First-principles data

TPSS gives GeV2C2Sn (space group P3m1) (remark: doubtful: the cells may be in different spin or electronic states, so their differences needn't come from the stated change) a DOS within ~0.2 eV of EF of 0.831 states/eV per atom, a degree of spin polarisation around EF of -33.60 % and a highest spin magnetic moment among all atomic sites of 1.714 μ_B.
PET-OMAD-S (machine-learned potential) predicts that TiIn3 (space group I4/mmm) has a Hill shear modulus of 43.99 GPa, an E_VRH of 112.0 GPa, a c11 of 133.4 GPa, a c12 of 80.53 GPa, a c13 of 41.69 GPa and a c33 of 147.0 GPa.